DFT results

Formula & Case & Functional & Remark & Result \\
\hline
β-Ga$_{2}$O$_{3}$ & Pd incorporated on the Ga sublattice, octahedrally coordinated Ga site, q = +1, defect density 1e20 cm⁻³, without phonon-carrier scattering & r2SCAN + T-matrix and Boltzmann transport & this method missed its lab check on dopants that give free carriers; the defect's scattering is probably a little low; the longest shear waves are probably too slow & mean phonon-defect scattering rate (1 THz) 0.14 ns⁻¹ \\
2H-AlN & Pt interstitial defect, neutral defects at 1e20 cm⁻³ & HSE06 (partly with r2SCAN force constants) + T-matrix and Boltzmann transport & the same calculation in r2SCAN missed its lab check & mean phonon-defect scattering rate (2 THz) 27 ns⁻¹; mean phonon-defect scattering rate (3 THz) 140 ns⁻¹; mean phonon-defect scattering rate (4 THz) 200 ns⁻¹; mean phonon-defect scattering rate (6 THz) 160 ns⁻¹; mean phonon-defect scattering rate (8 THz) 170 ns⁻¹; mean phonon-defect scattering rate (12 THz) 200 ns⁻¹ \\